crystal	space group	system	method	remark	result
Hf4Se10Ta	C2/m, #12	neutral Cu interstitial, 30-atom simulation cell	r²SCAN-L	doubtful: the cells may differ in a second way, such as a distortion that only some of them made, so their differences needn't come from the stated change	electronic density of states near the Fermi level (within about 0.4 eV) 0.226 states/eV per atom
In5Se8	I-4m2, #119	-	HSE	-	electronic density of states near the Fermi level (within about 0.4 eV) 0.476 states/eV per atom
Mn3Al5	P4/mmm	-	PET-OMat-S (machine-learned potential)	-	mean atomic volume 13.2 Å³/atom
tungsten hemicarbide	P-31m, #162	Br substituting for C (site 1 of 2), sublattice concentration 1/9	r²SCAN	-	substitutional energy 7.62 eV